DFT results

Task: estimate the transition-state theory on optB88-vdW//r2SCAN+rVV10 result for the reaction HfCl4 → HfCl3* + Cl* at a full inhibitor layer of butylamine (bound by BuNH2 → C4H10N* + ½ H2; 6.1 per nm²) on clean copper (111) surface (in-plane cell area 1.48 nm², pressure of the gas 10 Pa) (remark: not checked against measurements; a product has no bond to the surface, and might desorb; an inhibitor lifts off the surface, over an unknown barrier; from a constrained structure, not a true saddle; includes a rearrangement of the surface; the inhibitors move aside, over an unknown barrier; the top may be a constrained point on the way into the layer; with estimated vibrations).
Answer: log10 of the net rate per site in s⁻¹, ignoring competing reactions (150 °C) -8.4, log10 of the net rate per site in s⁻¹, ignoring competing reactions (250 °C) -6.9 and log10 of the net rate per site in s⁻¹, ignoring competing reactions (350 °C) -5.9

Q: What does transition-state theory on rev-vdW-DF2//r2SCAN+rVV10 give for MoCl5 adsorbed on a full inhibitor layer of trimethoxy(phenyl)silane (bound by SiPh(OMe)3 + H* → SiC8H11O2* + CH4O; 1.8 per nm²), less one molecule per cell, on amorphous Al2O3 surface with an OH density of 7.2 nm⁻² (surface cell area 1.11 nm²) (remark: not checked against measurements; one patch of a glass that a learned potential made; the slab has a lower form; with estimated vibrations)?
A: The Arrhenius activation energy of molecular desorption (400 °C) is 1.43 eV, the log10 of the rate constant of molecular desorption in s⁻¹ (250 °C) is 4.4, the log10 of the rate constant of molecular desorption in s⁻¹ (400 °C) is 7.5 and the log10 of the rate constant of molecular desorption in s⁻¹ (550 °C) is 9.4.

Q: What does transition-state theory on rev-vdW-DF2//r2SCAN+rVV10 give for the reaction O-H* + MoCl5 → O-MoCl4* + HCl at a full inhibitor layer of bis(dimethylamino)dimethylsilane (bound by SiMe2(NMe2)2 + H* → SiC4H12N* + C2H7N; 2.0 per nm²), less one molecule per cell, on amorphous MoO3 with 4.1 OH/nm² (model of the native oxide on Mo) (in-plane cell area 1.46 nm², pressure of the gas 10 Pa) (remark: not checked against measurements; from a constrained structure, not a true saddle; one patch of a glass that a learned potential made; the reference layer relaxed to a lower form; the top may be a constrained point on the way into the layer; with estimated vibrations)?
A: The log10 of the net rate per site in s⁻¹, ignoring competing reactions (250 °C) is 4.1, the log10 of the net rate per site in s⁻¹, ignoring competing reactions (400 °C) is 4.1 and the log10 of the net rate per site in s⁻¹, ignoring competing reactions (550 °C) is 3.8.

Q: What does r2SCAN+rVV10 give for the reaction Si(OH)(OtBu)3 → C12H27O4Si* + H* (by O-H scission; Si(OH)(OtBu)3 = tris(tert-butoxy)(hydroxy)silane) at a full inhibitor layer of aniline (bound by aniline → C6H6N* + ½ H2; 1.9 per nm²) on clean ruthenium (0001) surface (surface cell area 1.57 nm²)?
A: The reacting O-H distance at the transition state is 1.40 Å, the reacting H-Ru distance at the transition state is 2.14 Å and the reacting O-Ru distance at the transition state is 2.39 Å.

Q: What does HSE06-D3(BJ)//r2SCAN+rVV10 give for the reaction [C4H9S]* + HfCp(OMe)3 → OMe* + [C4H9S]Hf(C5H5)(OMe)2 (HfCp(OMe)3 = (cyclopentadienyl)trimethoxohafnium) at a full inhibitor layer of butanethiol (bound by BuSH + OH* → C4H9S* + H2O; 3.3 per nm²) on amorphous HfO2 surface with an OH density of 6.7 nm⁻² (surface cell area 1.19 nm²) (remark: not checked against measurements; one patch of a glass that a learned potential made)?
A: The reaction energy (from the separated reactants to the separated products) is 0.15 eV.

Task: estimate the transition-state theory on r2SCAN+rVV10 result for the reaction N-H* + HfCp(NMe2)3 → N-Hf(C5H5)(NMe2)2* + HNMe2 (HfCp(NMe2)3 = (cyclopentadienyl)tris(dimethylamido)hafnium) on (101) surface of α-cristobalite SiO2 at a coverage of 4.9 NH2 nm⁻² (in-plane cell area 1.63 nm², pressure of the gas 10 Pa) (remark: this method missed its lab check on sticking probabilities; the slab has a lower form; the surface is metastable, as it has a lower form).
Answer: Arrhenius activation energy of the reaction from the adsorbed state (250 °C) 0.44 eV, log10 of the prefactor of the reaction from the adsorbed state in s⁻¹ (250 °C) 10.8, log10 of the rate constant of the reaction from the adsorbed state in s⁻¹ (250 °C) 6.5, log10 of the reverse rate constant in s⁻¹ (250 °C) 9.6 and log10 of the reaction probability per collision (250 °C) -4.7

Task: estimate the r2SCAN+rVV10 result for the reaction C6H9* + H2 → BuCCH + H* at a full inhibitor layer of 1-hexyne (bound by BuCCH → C6H9* + ½ H2; 5.6 per nm²) on pristine (100) surface of TiN (surface cell area 1.78 nm²).
Answer: H-C distance at the transition state (a bond that the reaction forms) 1.34 Å, H-H distance at the transition state (a bond that the reaction breaks) 1.03 Å, C-Ti distance at the transition state (a bond that the reaction breaks) 2.23 Å, lower bound on the transition state's imaginary frequency 863 cm-1 and zero-point correction to the transition-state energy (relative to the separated reactants) 0.06 eV

Task: estimate the r2SCAN+rVV10 result for the reaction MoCl5 → MoCl5* (in which the surface's Si-Si bond parts) on Si(100)-(2×1):NH2,H (one pair per dimer, NH2 confined to one side of the dimer row) (surface cell area 1.18 nm²) (remark: this method missed its lab check on barriers).
Answer: transition-state energy (relative to the separated reactants) -0.58 eV

Q: What does r2SCAN+rVV10 give for the reaction C4H9S* → C4H9* + S* at a full inhibitor layer of butanethiol (bound by BuSH → C4H9S* + ½ H2; 5.3 per nm²) on W(110), with half a layer of O in threefold hollows (2×1) (1.70 nm² cell)?
A: The Bader charge of the reacting W atom at the transition state is 0.71 e, the Bader charge of the reacting C atom at the transition state is -0.07 e and the Bader charge of the reacting S atom at the transition state is -0.72 e.

Task: estimate the transition-state theory on rev-vdW-DF2//r2SCAN+rVV10 result for the reaction Ru(EtCp)2 → Ru(EtCp)* + EtCp* (Ru(EtCp)2 = bis(ethylcyclopentadienyl)ruthenium) at a full inhibitor layer of butanethiol (bound by BuSH → C4H9S* + H*; 4.4 per nm²), less one molecule per cell, on bare NiSi(010), in the setting Pnma, whose b is the shortest axis (1.13 nm² cell, gas at 10 Pa) (remark: not checked against measurements; from a constrained structure, not a true saddle; the final products' energy is unknown; the reference layer relaxed to a lower form; the slab has a lower form; with estimated vibrations).
Answer: log10 of the net rate per site in s⁻¹, ignoring competing reactions (150 °C) -47.4, log10 of the net rate per site in s⁻¹, ignoring competing reactions (250 °C) -38.6 and log10 of the net rate per site in s⁻¹, ignoring competing reactions (350 °C) -32.6

Q: What does rev-vdW-DF2//r2SCAN+rVV10 give for the reaction N-H* + Ru(PhEt)(Et-chd) → N-Ru(PhEt)(Et-chd·H)* (Ru(PhEt)(Et-chd) = (1-ethyl-1,4-cyclohexadiene)(ethylbenzene)ruthenium) on NH2/OH/NH-terminated amorphous Si2N2O (1.7, 3.4 and 3.4 groups/nm², respectively) (surface cell area 1.18 nm²) (remark: r2SCAN+rVV10 missed its lab check on barriers; a lower path may exist; its edge-sharing tetrahedra may be unusually reactive; one patch of a glass that a learned potential made; the slab has a lower form)?
A: The activation barrier (from the adsorbed state) is 1.77 eV and the transition-state energy (relative to the separated reactants) is 0.94 eV.

Task: estimate the transition-state theory on r2SCAN+rVV10 result for the reaction HfCl4 → HfCl3* + Cl* on clean β-Mo2N-type tetragonal W2N(001) (in-plane cell area 1.46 nm², pressure of the gas 10 Pa) (remark: this method missed its lab check on sticking probabilities; a structure isn't fully relaxed; the product can fall back, so it assumes a further step that takes 1 s; the slab has a lower form).
Answer: log10 of the net rate per site in s⁻¹, ignoring competing reactions (150 °C) -8.0, log10 of the net rate per site in s⁻¹, ignoring competing reactions (250 °C) -6.3, log10 of the net rate per site in s⁻¹, ignoring competing reactions (350 °C) -5.1 and log10 of the net rate per site in s⁻¹, ignoring competing reactions (450 °C) -4.3

Task: estimate the optB88-vdW//r2SCAN+rVV10 result for the reaction [C4H9S]* + AlCl3 → Cl* + [C4H9S]AlCl2* at a full inhibitor layer of butanethiol (bound by BuSH → C4H9S* + ½ H2; 5.9 per nm²), less one molecule per cell, on clean molybdenum (110) surface (surface cell area 1.54 nm²) (remark: not checked against measurements; other bonds change too).
Answer: reaction energy (from the separated reactants to the adsorbed products) -1.82 eV

Q: What does transition-state theory on r2SCAN+rVV10 give for the reaction MoOF3* + H2 → MoHOF2* + HF on disordered RuO2 layer on Ru(0001), with 3.8 OH per nm² (a model of ruthenium's native oxide), carrying the product of O-H* + MoOF4 → O-MoOF3* + HF (1.57 nm² cell, gas at 10 Pa) (remark: not checked against measurements; one patch of a glass that a learned potential made)?
A: The log10 of the rate constant of desorption of the gaseous product in s⁻¹ (250 °C) is 12.9 and the log10 of the reaction probability per collision (250 °C) is -17.0.

Q: What does transition-state theory on HSE06-D3(BJ)//r2SCAN+rVV10 give for the reaction O-H* + Zr(NMe2)4 → O-Zr(NMe2)3* + HNMe2 (Zr(NMe2)4 = tetrakis(dimethylamido)zirconium) at a full inhibitor layer of acetylacetone (enol) (bound by Hacac + OH* → C5H7O2* + H2O; 3.0 per nm²) on hydroxylated monoclinic ZrO2 (-111) surface with a bridging OH density of 4.5 nm⁻² (in-plane cell area 1.33 nm², pressure of the gas 10 Pa) (remark: not checked against measurements; the inhibitors move aside, over an unknown barrier; with estimated vibrations)?
A: The Arrhenius activation energy of the reaction from the adsorbed state (250 °C) is 2.81 eV, the log10 of the rate constant of the reaction from the adsorbed state in s⁻¹ (250 °C) is -20.2, the log10 of the reverse rate constant in s⁻¹ (250 °C) is 13.0 and the log10 of the reaction probability per collision (250 °C) is -33.5.

Task: estimate the transition-state theory on r2SCAN+rVV10 result for the reaction O-H* + RuCpEt(CO)2 → O-Ru(C5H5)(CO)2* + C2H6 (RuCpEt(CO)2 = dicarbonyl(cyclopentadienyl)(ethyl)ruthenium) on wurtzite CoO(0001) with 5.7 bridging OH per nm² (a model of native cobalt oxide) (in-plane cell area 1.40 nm², pressure of the gas 10 Pa) (remark: this method missed its lab check on sticking probabilities; with estimated vibrations).
Answer: log10 of the net rate per site in s⁻¹, ignoring competing reactions (150 °C) -11.1, log10 of the net rate per site in s⁻¹, ignoring competing reactions (250 °C) -9.4, log10 of the net rate per site in s⁻¹, ignoring competing reactions (350 °C) -8.2 and log10 of the net rate per site in s⁻¹, ignoring competing reactions (450 °C) -7.3

Q: What does optB88-vdW//r2SCAN+rVV10 give for the reaction Co(CO)2(C5H4)* + H2 → Co(CO)(C5H4)(H2)* + CO (with the co-reactant's H-H bond parted) on Cu2O(100) with 5.6 bridging OH per nm² (a model of copper's native oxide), carrying the product of CoCp(CO)2 → C7H4CoO2* + H* (by C-H scission) (surface cell area 1.43 nm²) (remark: not checked against measurements; the precursor's own reaction is doubtful)?
A: The reaction energy (from the separated reactants to the adsorbed products) is 0.83 eV, the reaction energy (from the separated reactants to the separated products) is 1.10 eV, the reaction energy (from the separated reactants to the separated products, with the surface annealed) is 1.00 eV and the desorption energy of the gaseous product is 0.27 eV.

Q: What does transition-state theory on rev-vdW-DF2//r2SCAN+rVV10 give for bis(ethylcyclopentadienyl)ruthenium adsorbed on a full inhibitor layer of octylphosphonic acid (bound by OctPO3H2 + NH2* → PC8H18O3* + NH3; 4.3 per nm²), less one molecule per cell, on amorphous Si3N4 surface with 4.3 NH2 nm⁻² and 4.3 NH nm⁻² (in-plane cell area 1.16 nm², pressure of the gas 10 Pa) (remark: not checked against measurements; one patch of a glass that a learned potential made; the reference layer relaxed to a lower form; the slab has a lower form; with estimated vibrations)?
A: The log10 of the equilibrium fractional coverage by the intact molecule, ignoring reactions (250 °C) is -9.9.

Task: estimate the optB88-vdW//r2SCAN+rVV10 result for the reaction Cl* + PH2(tBu) → H* + PH(tBu)Cl (PH2(tBu) = (tert-butyl)phosphine) on Si0.5Ge0.5(100)-(2×1), with one Cl on each dimer atom (1.22 nm² cell) (remark: r2SCAN+rVV10 missed its lab check on barriers; a lower path may exist; a lower, reacted state exists; one random arrangement of the alloy).
Answer: activation barrier (from the adsorbed state) 1.95 eV

Task: estimate the r2SCAN+rVV10 result for the reaction HfCl4 → HfCl3* + Cl* at a full inhibitor layer of butanethiol (bound by BuSH + OH* → C4H9S* + H2O; 5.8 per nm²) on hydroxylated hexagonal La2O3(0001) (10.0 OH/nm²) (surface cell area 1.20 nm²) (remark: not checked against measurements; includes a rearrangement of the surface; other bonds change too; the inhibitors move aside, over an unknown barrier; the slab has a lower form; the surface has many forms, and lower ones may exist).
Answer: reaction energy (from the separated reactants to the adsorbed products) 1.00 eV

Q: What does transition-state theory on r2SCAN+rVV10 give for tetrakis(dimethylamido)hafnium adsorbed on a full inhibitor layer of ethanol (bound by EtOH → C2H5O* + H*; 5.1 per nm²), less one molecule per cell, on bare C54-TiSi2(001) (1.57 nm² cell) (remark: not checked against measurements; the slab has a lower form; with estimated vibrations)?
A: The Arrhenius activation energy of molecular desorption (250 °C) is 0.72 eV, the log10 of the prefactor of molecular desorption in s⁻¹ (250 °C) is 19.1, the log10 of the rate constant of molecular desorption in s⁻¹ (150 °C) is 10.5 and the log10 of the rate constant of molecular desorption in s⁻¹ (250 °C) is 12.2.

Q: What does transition-state theory on optB88-vdW//r2SCAN+rVV10 give for the reaction O-H* + MoCl5 → O-MoCl4* + HCl at a full inhibitor layer of trimethoxy(propyl)silane (bound by Si(nPr)(OMe)3 + H* → SiC5H13O2* + CH4O; 1.6 per nm²) on amorphous Ta2O5 surface with an OH density of 4.7 nm⁻² (in-plane cell area 1.27 nm², pressure of the gas 10 Pa) (remark: not checked against measurements; one patch of a glass that a learned potential made; the slab has a lower form; with estimated vibrations)?
A: The log10 of the net rate per site in s⁻¹, ignoring competing reactions (250 °C) is -0.1, the log10 of the net rate per site in s⁻¹, ignoring competing reactions (400 °C) is -0.2 and the log10 of the net rate per site in s⁻¹, ignoring competing reactions (550 °C) is -0.2.